{"compound": "P42/nmc tetragonal modification of HfO2", "system": "clamped to the polar phase's (101) plane at +3% biaxial strain, in its own lowest orientation", "method": "r2SCAN+rVV10", "remark": "this method missed its lab check; the tetragonal cell is distorted, and is tetragonal only on average", "one third of the trace of the static dielectric tensor at fixed strain": 25.2, "out-of-plane static permittivity at fixed strain, fourfold axis about 45° from the film normal": 23.1, "lowest principal static dielectric constant at constant strain": 18.3, "intermediate principal static dielectric constant (strain-clamped)": 27.5, "maximum principal static dielectric constant, strain-clamped": 29.9}
{"compound": "cubic nickel diphosphide", "space_group": "Pa-3", "system": "r2SCAN structure", "method": "PBEsol", "remark": "it has a gap, or nearly one, in some functional, so may be no metal", "ballistic conductance per unit area across the (001) plane [×10¹⁵ S/m²]": 0.0862, "ballistic conductance per unit area across the (110) plane [×10¹⁵ S/m²]": 0.0855, "ballistic conductance per unit area across the (111) plane [×10¹⁵ S/m²]": 0.0853}
{"compound": "layered hexagonal ZnO doped with 8.33 cat% Mg, held flat", "system": "stress-free, one quasi-random Zn44Mg4O48 cell", "method": "r2SCAN", "remark": "not checked against measurements", "lattice parameter a [Å]": 3.425, "c-axis lattice constant [Å]": 4.444}
{"compound": "Co_6 on clean W-terminated WC(0001)", "system": "lowest form found, unreacted with the surface", "method": "r2SCAN+rVV10", "remark": "this method missed its lab check; a larger cell may hold a lower, longer shape", "binding energy per atom relative to isolated adatoms (positive = bound) [eV]": 0.21, "adatom detachment energy (one atom, final state an isolated adatom) [eV]": 0.43, "cohesive energy per atom of the adsorbed cluster, including its bonding to the surface, vs. free atoms (positive = bound) [eV]": 4.64, "energy cost of dividing into two surface-bound clusters with 4 and 2 atoms [eV]": 1.05, "energy cost of dividing into two surface-bound clusters with 3 and 3 atoms [eV]": 0.84}
{"compound": "ordered Ge0.25Si0.75", "space_group": "P-4m2", "system": "Na-for-Ge substitution (NaGe), an ordered alloy, with the pure elements as reservoirs", "method": "rev-vdW-DF2 with HSE06 band edges", "remark": "not converged with the cell's size; not checked against measurements", "defect formation energy with E_F halfway between the VBM and CBM [eV]": 3.49, "favoured charge state with the Fermi energy at the middle of the band gap [e]": 0.00}
{"compound": "pseudomorphic Rh overlayer on Ir(111)", "method": "PBEsol", "remark": "the same calculation in r2SCAN+rVV10 missed its lab check on wetting", "differential formation energy per atom of monolayer 1, unstrained bulk metal reference (wetting if negative) [eV]": -0.09, "layer-resolved formation energy per atom, ML 2, relative to unstrained bulk metal [eV]": 0.01, "layer-resolved formation energy per atom, ML 3, relative to unstrained bulk metal [eV]": 0.01, "areal energy cost of depositing the first monolayer from the bulk metal (negative if favorable) [J/m2]": -0.23, "mean adatom binding energy in the first ML, gas-phase atom reference (positive = bound) [eV]": 6.77, "energy per atom to bury the first monolayer beneath the top substrate layer [eV]": 0.05}
{"compound": "the gas-phase reaction SiH3F → SiH2 + HF", "method": "CCSD(T)//PBE0-D3(BJ)", "ΔrH(298 K) [kJ mol⁻¹]": 348.1}
{"compound": "amorphous RuO2 film on Ru(0001) bearing 3.8 OH/nm² (model of the native oxide on Ru)", "system": "acetylacetone (enol) adsorbed, 1.57 nm² cell, gas at 10 Pa", "method": "transition-state theory on optB88-vdW//r2SCAN+rVV10", "remark": "not checked against measurements; its electronic state is in doubt; one patch of a glass that a learned potential made", "log10(equilibrium coverage) of the molecularly adsorbed species at 250 °C, as a fraction of sites and with reactions neglected": -4.0}
{"compound": "amorphous InGaZnO4 (cooled at 270 K/ps)", "system": "Zn atom (bonded to 4 O; 4.00 Å from the defect) at interstitial H (charge -1; as H on metal; nearest metals Ga at 1.6 Å, Zn at 2.3 Å, Zn at 2.5 Å, In at 3.1 Å and Ga at 3.1 Å)", "method": "r2SCAN", "remark": "not checked against measurements; a learned potential made the glass; usually not the lowest form at this charge; without the cell's charged background, about 0.2 eV higher per unit of positive charge; with the core hole its sign may differ", "initial-state Zn 1s core-level binding energy shift relative to the Zn average in the defect-free film [eV]": 0.09, "initial-state Zn 1s core-level binding energy shift relative to the same atom in the defect-free structure [eV]": -0.18}
{"compound": "gas-phase reaction Ir(Me-amd)(CO)2 → Ir(Me-amd)(CO) + CO", "system": "Me-amd: N,N'-dimethylacetamidinato", "method": "r2SCAN-D4//PBE0-D3(BJ)", "remark": "not checked against measurements", "BDE at 298 K [kJ mol⁻¹]": 302.2}
{"compound": "amorphous Al2O3 surface with an OH density of 7.2 nm⁻²", "system": "reaction O-H* + MoO2Cl2 → O-MoO2Cl* + HCl at a full inhibitor layer of (diethylamino)trimethylsilane (bound by SiMe3(NEt2) + H* → SiC3H9* + C4H11N; 2.7 per nm²), 1.11 nm² cell", "method": "optB88-vdW//r2SCAN+rVV10", "remark": "not checked against measurements; one patch of a glass that a learned potential made; the slab has a lower form", "transition-state energy relative to the separated reactants [eV]": 0.10, "E_a from the adsorbed state [eV]": 0.74, "E(adsorbed products) − E(separated reactants) [eV]": -0.47, "overall reaction energy, separated reactants to separated products [eV]": -0.25}
{"compound": "Zr4Al3", "space_group": "P6/mmm", "method": "PBEsol + Boltzmann transport", "remark": "the same calculation in r2SCAN missed its lab check", "a-axis phonon-limited resistivity at 673 K [μΩ·cm]": 79.8, "phonon-limited electrical resistivity along c at 673 K [μΩ·cm]": 40.1, "average electrical resistivity over crystal directions at 673 K, phonon scattering only [μΩ·cm]": 60.0}